Q: What does harmonic transition-state theory on optB88-vdW//rev-vdW-DF2 give for the CH3C(CH)CH* → CH3C(C)CH* + H* step on a θ-CuAl2(101) slab with mixed Al/Cu termination (remark: the same calculation in rev-vdW-DF2 missed its lab check on barriers; the surface itself rearranges)?
A: The lg(k_fwd/s⁻¹) at 200 °C is 0.5, the lg(k_fwd/s⁻¹) at 300 °C is 2.7 and the lg(k_fwd/s⁻¹) at 400 °C is 4.2.